Yb4SiSe3 [Cmmm, #65]
functional: DFT (PBEsol)
volume: 23.5 Å³ per atom

β-krypton(II) fluoride, pressure: 4 GPa
functional: r²SCAN+rVV10
volume: 16.7 Å³ per atom

B7N5P2 [I-4m2, #119]
functional: PET-MAD-S 1.6 (machine-learned potential)
formation energy: -0.69 eV per atom

InAu2Bi [P-1, #2]
functional: DFT (r2SCAN)
density of states within about 0.4 eV of the Fermi level: 0.331 states/eV per atom
energy relative to the Pmmn order: -0.975 meV/atom

Au5Zn4Ge [P4/mmm, #123], pressure: 8 GPa
functional: DFT (PBEsol)
lattice constant a: 3.094 Å
lattice constant c: 15.67 Å
density: 14.60 g/cm³
mean distance to the nearest neighbour: 2.677 Å
shortest distance from Au to its first shell of neighbours: 2.657 Å
longest distance from Au to its first shell of neighbours: 3.094 Å

V5Ir [Cmmm, #65], pressure: 2 GPa
functional: DFT (PBEsol)
volume: 12.9 Å³ per atom

ordered Rb1.5Na0.5S [P-4m2, #115]
functional: DFT (r2SCAN)
formation energy: -1.16 eV per atom

ZnHgAs2P2 [C2], C2 order with 83% unlike pairs
functional: SCAN+rVV10
density of states within about 0.4 eV of the Fermi level: 0.064 states/eV per atom

Co3Ni5 [P4/mmm, #123]
functional: PET-OMat-S (machine-learned potential)
bulk modulus: 194 GPa

SrScFe4Ge4 [C2/m, #12]
functional: DFT (LDA)
remark: doubtful: it includes the strain energy of another functional's geometry
formation energy: -0.39 eV per atom

In2GaBN4 [I-42m, #121]
functional: PET-OMAD-S (machine-learned potential)
formation energy: -0.23 eV per atom

VOF2 [Imm2], spins parallel
functional: DFT (LDA)
remark: doubtful: the gap is so narrow that the bands may be crossed or inverted
computed band gap: 0.07 eV